Calculated properties

Formula & Space group & Case & Method & Remark & Substitution energy [eV] \\
\hline
Bi12 O20 Sn1 & I23, #197 & P substitutional on O (3-fold site), 1/20 substitution & LDA & doubtful: it includes the strain energy of another functional's geometry & 4.9 \\
cinnabar-type HgO & - & Se substitutional on Hg, 1/12 substitution & r2SCAN & doubtful: it includes the strain energy of another functional's geometry & 0.9 \\